Calculated properties

[DFT (r2SCAN)] (110)-oriented zircon-type holmium phosphate surface, 9.8 Å thick film: magnetization M = 0.67 μ_B/atom
[MS-B86bl] (001)-oriented Co3FeGe surface [Cmcm], 4.0 Å thick film: calculated electronic band gap = 0.00 eV
[DFT (r2SCAN)] Rh3Ta4 [P6/mmm], point defect N_i^×, 28-atom supercell, Ta-rich conditions: formation energy = -0.82 eV
[DFT (LDA)] Zn7Rh [Fm-3m], point defect Ir_Rh, 1/4 substitution: electronic density of states near the Fermi level (within about 0.4 eV) = 0.333 states/eV per atom
[MACE-MPA-0 (machine-learned potential)] NiPtFeMo [I-4m2] (remark: without LO-TO splitting): highest phonon wavenumber at q = 0 (without LO–TO splitting) = 218 cm⁻¹
[LAK] FeSi2 (iron disilicide) [Cmce], point defect Au_Fe (site 2 of 2), 1/8 substitution: total magnetization of the cell = 3 μB, highest spin moment of any atom = 1.046 μB
[DFT (PBEsol)] (11-20)-oriented Ga2In2N3As surface [P3m1], 7.1 Å thick film: electron affinity = 4.62 eV
[DFT (r2SCAN)] (110)-oriented InFeSc2 surface [P4/mmm], 4.5 Å thick film: surface energy γ = 1.34 J m-2